crystal  system  theory  remark  relative enthalpy at 298 K (vs. separated reactants) [kJ/mol]
product complex of the gas-phase protolysis Ti(N(CH3)2)3Cp + HCOOH → Ti(N(CH3)2)2(HCOO)Cp + HN(CH3)2  singlet state  r2SCAN-D4//ωB97X-D3(BJ)  not checked against measurements  -103.4
product complex of the gas-phase abstraction Co(acac)2 + NH2 → Co(CH3C(O)CHC(CH2)O)(acac) + NH3  quintet; acac: acetylacetonate  PW6B95-D3(BJ)//ωB97X-D3(BJ)  not checked against measurements  -91.8
reactant complex of the gas-phase abstraction Ir(EtCp)(CO)2 + OH → Ir(cyclo[C(CH2CH2)CHCHCHCH])(CO)2 + H2O  spin doublet  r2SCAN-D4//ωB97X-D3(BJ)  not checked against measurements  -77.1
pre-reactive complex for the oxidative addition reaction Ru(CH2CHCH2)2 + CH4 → RuH(CH2CHCH2)2(CH3) in the gas phase  singlet state  r2SCAN-D4//ωB97X-D3(BJ)  not checked against measurements  -35.3
gas-phase Ta(CH3)2F3 + Al(CH3)3 ligand-exchange product complex before dissociation into Ta(CH3)3F2 and Al(CH3)2F  singlet state  PBE0-D3(BJ)//ωB97X-D3(BJ)  not checked against measurements  -107.1
pre-reaction complex of the gas-phase ligand exchange Ga(CH3)3 + SiCl(CH3)3 → Ga(CH3)2Cl + Si(CH3)4  singlet state  ωB97M-V//ωB97X-D3(BJ)  not checked against measurements  -26.7
reactant complex of the gas-phase abstraction Rh(MeCp)(chd) + F → Rh(cyclo[CH2CHCHCHCHCH])(MeCp) + HF  doublet; chd: 1,3-cyclohexadiene  PW6B95-D3(BJ)//ωB97X-D3(BJ)  not checked against measurements  -237.5
product complex of the gas-phase ligand exchange Pt(MeCp)(CH3)3 + SiCl4 → Pt(MeCp)(CH3)2Cl + SiCl3CH3  singlet state  PBE0-D3(BJ)//ωB97X-D3(BJ)  not checked against measurements  -34.8